Computed values

1. D019 Co3Pt(0001) surface, 4.1 Å thick film: GGA-PBEsol surface energy γ 2.30 J m-2
2. CoRh4V4 (space group I4/mmm), Pd_Rh center, on 1 of 12 sublattice sites: HSE06 hybrid DFT electronic DOS in a window of about ±0.4 eV centered on the Fermi energy 0.632 states/eV per atom